Calculated properties

r²SCAN+rVV10 with HSE06 band edges run on BaO-terminated cubic perovskite-structured BaZrO3(001)–Zr(0001) interface finished: Schottky barrier height for electrons = 0.433 eV
r²SCAN+rVV10 with HSE06 band edges run on film of MgTe2(100) on RuGe(100) finished: hole barrier from MgTe2 into RuGe = -0.0782 eV, electron barrier from RuGe into MgTe2 = 1.11 eV
r²SCAN+rVV10 run on I4/mmm TaNi2(110) on F-43m AlP(110) (remark: this method failed a lab check: work of separation) finished: ideal work of separation (W_sep) = 2.56 J m-2
r²SCAN+rVV10 with HSE06 band edges run on Fddd Sc2Se3(001) on I-42d CuGaS2(110) finished: hole barrier from Sc2Se3 into CuGaS2 = 0.206 eV, electron barrier from CuGaS2 into Sc2Se3 = -0.729 eV